DFT results

corundum-type In₂O₃ (R-3c), Ir at the In position, substituted fraction x = 1/12; r²SCAN+rVV10; net spin magnetic moment per cell: 0.062 μB; maximum local spin moment: 0.037 μB
cubic CaSiO₃ perovskite (Pm-3m), Co at the Ca position, substituted fraction x = 1/7; vdW-DF-cx; net spin magnetic moment per cell: 3 μB; maximum local spin moment: 2.620 μB
orthorhombic niobium vanadium oxide NbVO₅ (Pnma), Ge at the O position (site 3 of 4), substituted fraction x = 1/20; mBEEF; net spin magnetic moment per cell: 2 μB
monoclinic potassium tantalum oxide KTaO₃ (C2/m), Hf at the Ta position, substituted fraction x = 1/6; optB88-vdW; net spin magnetic moment per cell: 1 μB; maximum local spin moment: 0.475 μB
GaAl5As2Sb4 (P3m1), neutral Ga vacancy, 48-atom cell; optB88-vdW (remark: doubtful: the moment doesn't fit the electron count, so bands are partly filled on this k-mesh); net spin magnetic moment per cell: 0.519 μB; maximum local spin moment: 0.086 μB
monoclinic magnesium zinc oxide MgZnO₂ (P2/m), N at the O position (next to 4 Mg and 2 Zn), substituted fraction x = 1/16; DFT (r2SCAN); net spin magnetic moment per cell: 1 μB; maximum local spin moment: 0.480 μB
tetragonal Sr₃AlO₄F (I4/mcm), La at the Sr position (10-fold site), substituted fraction x = 1/12; DFT (PBEsol) (remark: doubtful: the moment doesn't fit the electron count, so bands are partly filled on this k-mesh); net spin magnetic moment per cell: 0.625 μB; maximum local spin moment: 0.206 μB
tetragonal scandium hafnium niobium oxide ScHf₂NbO₈ (I-4), neutral Sc-on-Hf antisite (8-fold site), 24-atom simulation cell; DFT (LDA) (remark: doubtful: the moment doesn't fit the electron count, so bands are partly filled on this k-mesh); net spin magnetic moment per cell: 0.802 μB; maximum local spin moment: 0.085 μB
orthorhombic Ga₅AlAs₂Sb₄ (Pmm2), neutral As-on-Ga antisite (site 1 of 5), 24-atom simulation cell; GAM; net spin magnetic moment per cell: 0.000 μB; maximum local spin moment: 0.000 μB
orthorhombic rubidium aluminum sulfide RbAlS₂ (Ama2), neutral S-on-Al antisite, 48-atom simulation cell; DFT (PBEsol); net spin magnetic moment per cell: 1 μB; maximum local spin moment: 0.247 μB
tetragonal Al₃NP₂ (P-4m2), O at the P position (site 3 of 3), substituted fraction x = 1/16; DFT (r2SCAN) (remark: doubtful); net spin magnetic moment per cell: 0.185 μB; maximum local spin moment: 0.003 μB
TiO₂-II, Ag at the Ti position, 12.5% Ag substitution; DFT (PBEsol) (remark: doubtful: the moment doesn't fit the electron count, so bands are partly filled on this k-mesh); net spin magnetic moment per cell: 0.653 μB; maximum local spin moment: 0.207 μB
tetragonal Ru-Al compound RuAl₂ (I4/mmm), Bi at the Al position, substituted fraction x = 1/18; mBJ (remark: doubtful: the moment doesn't fit the electron count, so bands are partly filled on this k-mesh); net spin magnetic moment per cell: 1.202 μB; maximum local spin moment: 0.160 μB
monoclinic CuCrGeS₄ (C2/m), neutral Ge-site vacancy, 28-atom simulation cell; PBE0 (remark: doubtful); net spin magnetic moment per cell: 0.500 μB; maximum local spin moment: 2.874 μB
K2LiAs (Cmcm), neutral K vacancy, 32-atom cell; hybrid DFT (HSE06) (remark: doubtful); net spin magnetic moment per cell: 1 μB
hexagonal tin germanide SnGe₅ (P6₃mc), Bi at the Ge position (site 4 of 5), substituted fraction x = 1/40; DFT (LDA) (remark: doubtful); net spin magnetic moment per cell: 0.000 μB; maximum local spin moment: 0.000 μB